Simulation summary

r2SCAN with HSE06 band edges run on crystalline Mo₃ZrN₄/a-HfO₂ (remark: a learned potential made the glass; doubtful) finished: hole barrier = 4.216 eV
r2SCAN+rVV10 with dielectric-dependent hybrid r2SCAN band edges run on film of tetragonal CuAlSe₂ (110) on cubic AlAs (110) (remark: this method missed its lab check) finished: conduction offset (film less substrate) = 0.20 eV